Computed values

AuTi<sub>3</sub>N [Pm-3m, cubic], +2% isotropic strain within the (001) plane; LDA; DOS near E<sub>F</sub> (about ±0.2 eV) 1.105 states/eV per atom; largest local magnetic moment (spin contribution) 0.000 μ_B